DFT results

KCN in R3m, under 10 GPa pressure
functional: TM
calculated smallest direct gap: 5.622 eV

ordered Pd5Se0.5S3.5 in P1, [010] axis strained uniaxially by -2%
functional: r2SCAN
lattice constant a: 4.551 Å
lattice constant b: 6.363 Å
lattice constant c: 10.82 Å
density: 7.412 g/cm³
mean distance to the nearest neighbour: 2.345 Å
shortest distance from Pd to its first shell of neighbours: 2.329 Å

CsLiZrF6 in P312, biaxially strained by +3% in the (0001) plane, cell otherwise fixed
functional: GW (G0W0 from r2SCAN)
calculated band gap: 10.72 eV

CH4N2Se in P4/nmm, at 1 GPa
functional: G0W0+BSE
binding energy of the lowest direct exciton: 1.762 eV
refractive index at 589 nm with excitons: 1.799

SiGe3C in Imm2
functional: MACE-MPA-0 (machine-learned potential)
elastic Debye temperature: 350.1 K

NbCo2Pb in Fm-3m, on the lattice of NbCo2Sn
functional: PBEsol
density of states within about 0.2 eV of the Fermi level: 1.226 states/eV per atom
mean Fermi velocity: 1.563 10⁵ m/s
spin polarisation near the Fermi level: -63.51 %
largest spin moment on one atom: 0.720 μB

WOs2Ni in P4/mmm
functional: PBEsol
bulk modulus: 354 GPa

Ga5N3As2 in R3m
functional: HSE06
calculated band gap: 0.00 eV

ordered Sc2Se1.5Te1.5 in R-3m, under biaxial strain of +0.75% in the (0001) plane
functional: r2SCAN+D3(BJ)
hole mass (harmonic mean over directions): 0.340 m_e
energy relative to the unstrained cell: 0.898 meV/atom
mean in-plane stress, positive in tension: 0.787 GPa

Fe2In3 in P-3m1, +2% biaxial strain in the (0001) plane
functional: AM05
density of states within about 0.2 eV of the Fermi level: 0.526 states/eV per atom
spin polarisation near the Fermi level: -45.16 %
largest spin moment on one atom: 2.283 μB

Hf4CrC2Te in P-6m2
functional: PBEsol+SOC
net magnetic moment: 0.31 μB per atom

SnWSe4 in P2/m
functional: rVV10
remark: without LO-TO splitting
highest zone-center phonon frequency: 205 cm⁻¹

FePtNi14 in Amm2, under biaxial strain of -0.75% in the (100) plane
functional: EAM (force field)
volume: 11.0 Å³ per atom

FeSnPb2O6 in R-3, R-3 order with 0% unlike pairs
functional: rVV10
remark: doubtful
formation energy: -1.42 eV per atom

CrCo3Sb4 in P-3m1, 120° magnetic spiral
functional: LDA
net magnetic moment: 0.00 μB per atom

MoInF6 in Fm-3m
functional: HSE06
net magnetic moment: 0.38 μB per atom

Ir7In in Fm-3m
functional: HSE06
formation energy: -0.01 eV per atom

CsVAs2Se7 in C2
functional: PBEsol
formation energy: -0.35 eV per atom

ScTeCl in Pmmn
functional: rev-vdW-DF2
remark: without LO-TO splitting
highest zone-center phonon frequency: 289 cm⁻¹

Ni5TlP in P4/mmm
functional: PBEsol
formation energy: -0.22 eV per atom

TiNiZn5 in P4/mmm, under biaxial strain of +0.8% in the (001) plane
functional: SevenNet-l3i5 (machine-learned potential)
energy relative to the unstrained cell: 0.372 meV/atom
mean in-plane stress, positive in tension: 0.482 GPa

LaScO in P4/nmm, keeping the LaAlO lattice
functional: PBEsol
density of states within about 0.2 eV of the Fermi level: 1.313 states/eV per atom
shear modulus (Hill average): 20.11 GPa
Young's modulus (Hill average): 55.38 GPa
elastic constant C11: 96.46 GPa
elastic constant C12: 65.28 GPa
elastic constant C13: 58.15 GPa

C2H8ClNOSn in P-1
functional: r2SCAN+rVV10
formation energy: -0.22 eV per atom

InGa6Sb4As3 in R3m
functional: r2SCAN50
calculated smallest direct gap: 1.307 eV

CoPd2 in I4/mmm
functional: PET-OMat-S (machine-learned potential)
remark: without LO-TO splitting
highest zone-center phonon frequency: 227 cm⁻¹

Ta3Ni in Pm-3n, keeping the Ta3Pd lattice
functional: WC
density of states within about 0.2 eV of the Fermi level: 1.032 states/eV per atom
largest spin moment on one atom: 0.000 μB

Au3Al in Immm
functional: r2SCAN
volume: 16.9 Å³ per atom

He in Im-3m, under 2 GPa pressure
functional: HSE06+D3
calculated smallest direct gap: 21.86 eV

Pb7Se5Te2 in R3m
functional: HSE06
calculated band gap: 1.13 eV

SnReS3Se in C2/m
functional: SG4
density of states within about 0.4 eV of the Fermi level: 0.256 states/eV per atom

PbZnTe2 in R3m
functional: PET-OMat-S+D3(BJ) (machine-learned potential)
volume: 33.8 Å³ per atom

GeAt2 in P63mc, on the lattice of SnAt2
functional: RS-DDH
calculated band gap: 1.92 eV